Computed values

[PBEsol] Si: silicon with 1 Cu and 2 H added, and 1 Si removed, in charge state −1, structure eef94e: E − E_initial = -1.97 eV